Calculated properties

wurtzite ZnO (space group P63mc), (10-10) surface, 11.2 Å film by PBE+D3(BJ) (remark: doubtful: it includes the strain energy of another functional's geometry) -> surface energy 1.2 J/m²
orthorhombic Ga3PBi2 (space group Imm2), (100) surface, 8.5 Å thick film by r2SCAN+SOC -> electron affinity 3.8 eV
WMo3 (space group R-3m), (0001) surface, 3.7 Å film by PBE -> surface energy 3.1 J/m²
tetragonal TaSiAs (space group P4/nmm), (100) surface, 8.7 Å thick film by PBEsol -> work function 4.6 eV
rhombohedral ordered InP0.6As0.4 (space group R3m) by PBEsol -> bulk modulus 61 GPa
HfO2 (space group P42/nmc), (100) surface, 19.7 Å film by HSE06@PBE -> computed band gap 5.5 eV; vs experiment: bulk HfO2 (phase not stated): band gap = 5.5 eV
hexagonal PtRu (space group P-6m2), (11-20) surface, 5.5 Å thick film by r2SCAN+rVV10 (remark: doubtful: it includes the strain energy of another functional's geometry) -> surface energy 2.8 J/m²
α-GeSe (space group Pnma), sheet, 3 layers by rev-vdW-DF2 -> cleavage energy 0.5 J/m²
orthorhombic ordered GaAs0.5Sb0.5 (space group Pmc21) by PBE -> lattice constant a 4.221 Å, lattice constant b 7.299 Å, lattice constant c 6.947 Å, density 5.215 g/cm³, mean distance to the nearest neighbour 2.542 Å, mean distance from As to its 4 nearest neighbours 2.516 Å
monoclinic ordered Hf0.5Zr0.5GeO4 (space group Pm) by PBEsol -> electron effective mass 0.76 electron masses
Li2In5Ag (space group I4/mmm) by optB88-vdW (remark: doubtful: it includes the strain energy of another functional's geometry) -> formation energy -0.1 eV per atom
trigonal ordered In0.5Al0.5P (space group P3m1) by WC -> electron effective mass 0.35 electron masses
trigonal NiFe2 (space group P-3m1), (10-10) surface, 10.1 Å thick film by PW91 (remark: doubtful: it includes the strain energy of another functional's geometry) -> surface energy 2.4 J/m²
orthorhombic W2Ta (space group Fmmm), (001) surface, 20.2 Å thick film by PBEsol -> work function 4.9 eV
cubic rhodium (Rh) (space group Fm-3m), (311) surface, 9.1 Å thick film by r2SCAN+rVV10 (remark: doubtful: it includes the strain energy of another functional's geometry) -> surface energy 3.0 J/m²
cubic antiperovskite Ba3NBi, carbon atom occupying a nitrogen lattice site (C_N), C doping level: 25% by r²SCAN (remark: doubtful: the moment doesn't fit the electron count, so bands are partly filled on this k-mesh) -> net spin moment of the cell 1.125 μB, largest spin moment on one atom 0.369 μB